Calculated properties

SrIn₄Ge₂ (Cmmm) by r²SCAN → reflectivity for light of wavelength 450 nm 69 %, reflectivity for light of wavelength 550 nm 72 %, reflectivity for light of wavelength 633 nm 72 %, reflectivity for light of wavelength 650 nm 71 %
Sc₅Ru₄Ga (P4/mmm) by r²SCAN → reflectivity for light of wavelength 450 nm 41 %, reflectivity for light of wavelength 550 nm 45 %, reflectivity for light of wavelength 633 nm 41 %, reflectivity for light of wavelength 650 nm 40 %